r2SCAN gives TiTa₂B₂ (titanium tantalum boride) in P4/mbm a bulk modulus B of 247 GPa. r²SCAN+U gives grattarolaite (Fe3O3(PO4)) in R3m a bulk modulus B of 155 GPa. r2SCAN gives Sr₄Al₆O₁₃ (strontium aluminum oxide) in I-43m a bulk modulus B of 93 GPa. r2SCAN predicts that BaAl2O(BO3)2 in R32 has a bulk modulus B of 96 GPa.